- TiO₂ in Fd3̄m, cubic: r²SCAN+D3(BJ) average high-frequency dielectric constant 2.983, long-wavelength index of refraction (isotropic average) 1.727, Δn (ne − no) 0.000; vs experiment: TiO2 (phase not stated): refractive index 2.71; TiO2 (rutile, P42/mnm): electronic permittivity 7.3 (square of refractive index), size of the birefringence 0.287 (at 589 nm)
- SrN₆ in Fddd, orthorhombic: optB88-vdW calculated minimum direct band gap 3.770 eV
- Y₃SiC in Pm3̄m, cubic, at the lattice parameters of Sc₃SiC: LDA density of electronic states g(E) within roughly 0.2 eV on either side of the Fermi level 0.319 states/eV per atom
- corundum-type V₂O₃, (101̄0) plane strained biaxially by -3.6%: LDA net spin moment 0.49 μ_B/atom
- RbLi₂BiBr₃Cl₃ in P1, triclinic: AM05 formation energy per atom -1.64 eV atom⁻¹
- AuSn₂In in I4̄m2, tetragonal: r2SCAN resistivity–mean free path product in the basal plane 12.21 10⁻¹⁶ Ω m², product of resistivity and electron mean free path along the c direction 8.699 10⁻¹⁶ Ω m²
- Ag₃Au₃TaNbS₈ in C222, orthorhombic: BLYP formation energy per atom -0.49 eV atom⁻¹
- Au₃Sn in Pmmn, orthorhombic: HSE06 (remark: without LO-TO splitting) top zone-centre optical mode 135 cm⁻¹
- SrPbCdO₂Br₂ in Cm, monoclinic: HSE06 average distance from the Sr site to its 3 nearest neighbors 2.443 Å
- L21 NbNi₂Ga: r2SCAN (remark: without LO-TO splitting) top zone-centre optical mode 204 cm⁻¹
- TaNb₂Sb₃ in Imm2, orthorhombic, at a pressure of 3 GPa: HSEsol average volume per atom 20.0 Å3/atom
- MgCdZn₂S₄ in I4̄2m, tetragonal, -0.75% [110] uniaxial strain: HSE06 calculated minimum direct band gap 3.208 eV
- beta-Ga2O3 in C2/m: HSE06+BSE BSE refractive index at 589 nm 1.977; vs experiment: refractive index 1.92 (at 589 nm)
- BaScAl in P4/nmm, tetragonal: HSE06 bulk modulus 31 GPa
- NbMnFeSn in F4̄3m, cubic: r2SCAN average volume per atom 14.2 Å3/atom
- TiV₂Sb in Ama2, orthorhombic, at the lattice parameters of TiNb₂Sb: revTPSS density of electronic states g(E) within roughly 0.2 eV on either side of the Fermi level 1.514 states/eV per atom